First-principles data

At the BEEF-vdW level, H4IN in P4/nmm, tetragonal shows a calculated band gap of 3.72 eV.
At the PBEsol level, Cu-site Cd (Cd(Cu)) in CuLaNi4 in F-43m, cubic (1 out of 4) shows a density of states within about 0.4 eV of the Fermi level of 1.019 states/eV per atom.